Computed values

A surface Hf atom (bonded to 6 O, and to F of the adsorbate; 3.1 Å below the adsorbate-free surface's top heavy atom) beside reacted ClF3 (split into ClF (with no bond to the surface) and 2 × F (on Hf)) on amorphous HfO₂ with a surface OH density of 6.7 nm⁻² (coverage 0.84 × 10¹⁴ cm⁻²) was studied in HSE06 ΔSCF on r2SCAN+rVV10 geometries (remark: its lab check passed, but had no case like this; one small patch, and a learned potential made the glass; its calibration, in a metal, may not carry over; other products may be lower; less sure for a transition metal in a compound), where its Hf 4f7/2 BE (vs. E_vac of the adsorbate-free surface, one-point calibration to experiment) equals 20.78 eV.